Computed values

Compound & Symmetry & Method & Result \\
\hline
iron trichloride (FeCl$_3$) & P312 & r2SCAN+U+rVV10 & VB1–VB2 splitting in the spin channel of the VBM 0.00 eV \\
K$_2$Mn(SeO$_4$)$_2$·2H$_2$O & P$\bar{1}$ & r2SCAN+U & VB1–VB2 splitting in the spin channel of the VBM 0.02 eV \\
Tl3MnSb2S6 & P-1 & r2SCAN & VB1–VB2 splitting in the spin channel of the VBM 0.15 eV \\
lanthanum neptunium nitride La$_2$NpN$_4$ & Pbam & r2SCAN & VB1–VB2 splitting in the spin channel of the VBM 0.00 eV \\
manganese iron bromide MnFe$_2$Br$_8$ & C2/m & r2SCAN+U+rVV10 & VB1–VB2 splitting in the spin channel of the VBM 0.12 eV \\
barium yttrium manganese sulfide Ba$_2$YMnS$_5$ & Cmc2$_1$ & r2SCAN+rVV10 & VB1–VB2 splitting in the spin channel of the VBM 0.00 eV \\
C28H30MnN6O8S2 & P-1 & r2SCAN+rVV10 & VB1–VB2 splitting in the spin channel of the VBM 0.19 eV; magnitude of the VBM offset between spin channels 1.48 eV \\
Na2GdTbO4 & I-4m2 & r2SCAN & VB1–VB2 splitting in the spin channel of the VBM 0.00 eV \\
SrCuO2(O2) & P-1 & r2SCAN & VB1–VB2 splitting in the spin channel of the VBM 0.07 eV \\
LaNiO$_2$(O$_2$) & P$\bar{1}$ & r2SCAN+U & VB1–VB2 splitting in the spin channel of the VBM 0.37 eV \\
CsLiSbCl$_6$ & P312 & r2SCAN+rVV10 & VB1–VB2 splitting in the spin channel of the VBM 1.64 eV \\
Na2Mn3Br6Cl2 & R-3m & r2SCAN+U+rVV10 & VB1–VB2 splitting in the spin channel of the VBM 0.04 eV \\